First-principles data

| Formula | Symmetry | Theory | Remark | Result |
|---|---|---|---|---|
| MoNbTa4C3 | P3m1 | MACE-MPA-0 (machine-learned potential) | - | C44 79.57 GPa; isotropic Poisson ratio (VRH) 0.324; longitudinal wave speed cL in a polycrystal 5.684 km s⁻¹; transverse wave speed cT in a polycrystalline solid 2.900 km s⁻¹; Debye characteristic temperature from elastic data 405.0 K |
| Ba2AgP | R-3m | PET-MAD-S 1.6 (machine-learned potential) | - | C44 15.97 GPa; isotropic Poisson ratio (VRH) 0.262; longitudinal wave speed cL in a polycrystal 3.013 km s⁻¹; transverse wave speed cT in a polycrystalline solid 1.711 km s⁻¹; Debye characteristic temperature from elastic data 168.1 K |
| Cu3Ta | Fm-3m | MACE-MPA-0 (machine-learned potential) | - | C44 112.9 GPa; isotropic Poisson ratio (VRH) 0.368 |
| PbNi2Ta | Fm-3m | PBEsol | - | C44 65.27 GPa; isotropic Poisson ratio (VRH) 0.409 |
| GaAlAsSb | R3m | PET-OMAD-S (machine-learned potential) | - | C44 28.83 GPa; isotropic Poisson ratio (VRH) 0.261; Vickers hardness predicted by an empirical model 4.679 GPa; longitudinal wave speed cL in a polycrystal 4.515 km s⁻¹; transverse wave speed cT in a polycrystalline solid 2.568 km s⁻¹; Debye characteristic temperature from elastic data 287.2 K |
| Al2RuPt | Fm-3m | PBEsol | - | C44 123.1 GPa; isotropic Poisson ratio (VRH) 0.311; longitudinal wave speed cL in a polycrystal 5.670 km s⁻¹; transverse wave speed cT in a polycrystalline solid 2.971 km s⁻¹; Debye characteristic temperature from elastic data 415.7 K |
| PtV3Hf2 | R-3m | PET-OMAD-S (machine-learned potential) | - | C44 78.32 GPa; isotropic Poisson ratio (VRH) 0.329; longitudinal wave speed cL in a polycrystal 4.551 km s⁻¹; transverse wave speed cT in a polycrystalline solid 2.297 km s⁻¹; Debye characteristic temperature from elastic data 305.1 K |
| ZrTi3Sb2P2 | P3m1 | PET-OMat-S (machine-learned potential) | - | C44 102.7 GPa; isotropic Poisson ratio (VRH) 0.261; longitudinal wave speed cL in a polycrystal 5.794 km s⁻¹; transverse wave speed cT in a polycrystalline solid 3.294 km s⁻¹; Debye characteristic temperature from elastic data 408.9 K |
| Zr2NbRh | P4/mmm | MACE-MPA-0 (machine-learned potential) | doubtful: the cell is unstable against strain in DFT | C44 33.01 GPa; isotropic Poisson ratio (VRH) 0.369; longitudinal wave speed cL in a polycrystal 4.847 km s⁻¹; transverse wave speed cT in a polycrystalline solid 2.211 km s⁻¹; Debye characteristic temperature from elastic data 277.4 K |
| Hg4SSe2Te | R3m | PBEsol | - | C44 11.99 GPa; isotropic Poisson ratio (VRH) 0.372; longitudinal wave speed cL in a polycrystal 2.931 km s⁻¹; transverse wave speed cT in a polycrystalline solid 1.324 km s⁻¹; Debye characteristic temperature from elastic data 144.2 K |
| AlCu2Mo3 | P4/mmm | PET-OMat-S (machine-learned potential) | - | C44 106.9 GPa; isotropic Poisson ratio (VRH) 0.389; longitudinal wave speed cL in a polycrystal 5.428 km s⁻¹; transverse wave speed cT in a polycrystalline solid 2.312 km s⁻¹; Debye characteristic temperature from elastic data 320.7 K |
| VLiCsKTe4 | I-4 | PBEsol | - | C44 -0.13 GPa |
| PbCdSnS3 | P3m1 | PET-OMat-S (machine-learned potential) | - | C44 24.31 GPa; isotropic Poisson ratio (VRH) 0.341; longitudinal wave speed cL in a polycrystal 3.717 km s⁻¹; transverse wave speed cT in a polycrystalline solid 1.825 km s⁻¹; Debye characteristic temperature from elastic data 210.8 K |
| HgCu2LaSi | I4mm | PET-OMat-S (machine-learned potential) | - | C44 8.60 GPa; isotropic Poisson ratio (VRH) 0.404; longitudinal wave speed cL in a polycrystal 3.607 km s⁻¹; transverse wave speed cT in a polycrystalline solid 1.447 km s⁻¹; Debye characteristic temperature from elastic data 181.4 K |
| V4ZnC2Sb | P-6m2 | SevenNet-0 (machine-learned potential) | - | C44 47.75 GPa; isotropic Poisson ratio (VRH) 0.351; longitudinal wave speed cL in a polycrystal 5.360 km s⁻¹; transverse wave speed cT in a polycrystalline solid 2.570 km s⁻¹; Debye characteristic temperature from elastic data 368.9 K |
| Hg4MgSe2Te3 | R3m | MACE-MPA-0 (machine-learned potential) | - | C44 11.18 GPa; isotropic Poisson ratio (VRH) 0.334; longitudinal wave speed cL in a polycrystal 2.871 km s⁻¹; transverse wave speed cT in a polycrystalline solid 1.433 km s⁻¹; Debye characteristic temperature from elastic data 147.4 K |